Computed values

sample 3 of the Si₀.₅Ge₀.₅/amorphous Ti₀.₅₀(Si,Ge)0.50 junction with Si replaced by P at site 1 of plane 1 (neighbour shell of 1 Ti, 1 Ge and 2 Si) / r²SCAN (VASP, unrelaxed, cutoff ev: 500, datasets: semicore) / segregation energy relative to the bulk -1.07 eV / n-SBH change -0.153 eV
Si₀.₅Ge₀.₅ contacted by amorphous Ti₀.₅₀(Si,Ge)0.50 (sample 3) with B in place of Ge at site 3 of plane 3 (neighboring atoms: 2 Ge, 2 Si) / HSE06 (our DFT code, unrelaxed) / segregation energy relative to the bulk -0.2 eV / n-SBH change 0.509 eV
sample 1 of the Si/amorphous Ti₀.₅₀Si₀.₅₀ junction with Si replaced by Se at site 2 of the film (neighbour shell of 5 Ti and 3 Si) / r²SCAN (our DFT code, on VASP's structure) / segregation energy relative to the bulk -1.50 eV / n-SBH change 0.037 eV
As in a void of the film (site 1, with 4 Ti, 2 Ge and 1 Si as neighbours) at a contact of amorphous Ti0.62(Si,Ge)0.38 on Si0.5Ge0.5, sample 4 / HSE06 with spin–orbit coupling / segregation energy relative to the bulk -0.89 eV / n-SBH change 0.032 eV
B for Si in plane 5 (site 1, with 4 Si as neighbours) at a contact of amorphous Ti0.50Si0.50 on Si, wide sample 1 / HSE06 with spin–orbit coupling / segregation energy relative to the bulk -1.04 eV / n-SBH change 0.502 eV
Si₀.₅Ge₀.₅ contacted by an amorphous Ti₀.₃₃(Si,Ge)0.67 film containing aluminum on germanium site 6 (adjacent to 3 Ti, 1 Ge and 2 Si, sample 3) / HSE06 with spin–orbit coupling / segregation energy relative to the bulk -0.96 eV / n-SBH change 0.110 eV
silicon contacted by amorphous Ti₀.₅₀Si₀.₅₀ (sample 23) with Al in place of Si at site 1 of plane 2 (4 neighboring Si atoms) / HSE06 with spin–orbit coupling / segregation energy relative to the bulk -0.6 eV / n-SBH change 0.300 eV
substitutional S on Si site 4 (4 Si neighbours) in plane 5 of the a-Ti₀.₅₀(Si,Ge)0.50/Si₀.₅Ge₀.₅ interface (wide sample 5) / HSE06 with spin–orbit coupling / segregation energy relative to the bulk -0.71 eV / n-SBH change -0.593 eV
sample 3 of the Si/amorphous Ti₀.₅₀Si₀.₅₀ junction with Si replaced by Sb at site 4 of the film (neighbour shell of 7 Ti and 3 Si) / HSE06 with spin–orbit coupling / segregation energy relative to the bulk 0.51 eV / n-SBH change 0.01 eV
Ga for Si in plane 2 (site 4, with 2 Ti and 4 Si as neighbours) at a contact of amorphous Ti0.50Si0.50 on Si, sample 9 / r²SCAN (VASP, relaxed) / segregation energy relative to the bulk -1.42 eV / n-SBH change 0.101 eV / extra volume due to the impurity atom -0.481 Å3
arsenic incorporated in the film on the Si site surrounded by 7 Ti and 2 Si atoms (site 23) in wide sample 7 of silicon contacted with amorphous Ti₀.₅₀Si₀.₅₀ / r²SCAN (VASP, unrelaxed) / segregation energy relative to the bulk -0.17 eV / n-SBH change -0.004 eV